{"formula": "orthorhombic BaSr2CdO4", "sg": "Cmcm, orthorhombic", "xc": "r²SCAN", "mean Bader charge (Ba) [e]": 1.53, "mean Bader charge (Sr) [e]": 1.54, "mean Bader charge (Cd) [e]": 1.05, "mean Bader charge (O) [e]": -1.42}
{"formula": "Mg3In2S6", "sg": "R3", "xc": "r2SCAN+rVV10", "gap slope with pressure [meV/GPa]": 19.5, "calculated gap slope with log volume [eV]": -0.76, "calculated least direct gap slope with log volume [eV]": -0.76, "hydrostatic bulk modulus [GPa]": 39.1}
{"formula": "orthorhombic Mg2ZnO3", "sg": "Cmc21, orthorhombic", "xc": "r²SCAN", "bulk modulus [GPa]": 132}
{"formula": "hexagonal La2CoSi3", "sg": "P6/mmm, hexagonal", "xc": "r²SCAN", "volume [Å³/atom]": 21.1}
{"formula": "LaInSe2", "sg": "R-3m", "xc": "r2SCAN+rVV10", "electron mass (in the ab plane) [m_e]": 0.83, "electron mass (along c) [m_e]": 1.9}
{"formula": "cubic NbMnRuIr", "sg": "F-43m, cubic", "xc": "r²SCAN", "mean Bader charge (Nb) [e]": 1.44, "mean Bader charge (Mn) [e]": 0.79, "mean Bader charge (Ru) [e]": -0.75, "mean Bader charge (Ir) [e]": -1.49}
{"formula": "orthorhombic Ti5VCo6", "sg": "Immm, orthorhombic", "xc": "r²SCAN", "volume [Å³/atom]": 13.1}
{"formula": "PuTcF7", "sg": "P21", "xc": "r2SCAN+U", "net magnetic moment [μB/atom]": 0.22}